DFT results

[r2SCAN0] VGaF3 (space group Pm-3m, No. 221), (001)-plane biaxial strain: +2%, cell clamped out of plane: largest local spin magnetic moment μ_spin = 2.442 μB, energy difference ΔE with respect to the unstrained lattice = 6.827 meV/atom, average of the two in-plane principal stresses (tension taken as positive) = 3.701 GPa
[DFT-HSE06] Sr5CaO6 (space group C2/m, No. 12), (010)-plane biaxial strain: -2%: maximum distance from O to its first-shell neighbors = 2.620 Å, out-of-plane strain ε⊥ for the (010) orientation = 1.290 %
[DFT-HSE06] K2Al2Se3S (space group Pm, No. 6): calculated bandgap = 3.7 eV
[DFT-r2SCAN] Fe2Au3Ge (space group P6_3/mmc, No. 194), at the lattice parameters of Fe2Cu3Ge: electronic DOS in a window of about ±0.4 eV centered on the Fermi energy = 0.524 states/eV per atom, degree of spin polarisation around EF = -44.93 %, largest local spin magnetic moment μ_spin = 2.918 μB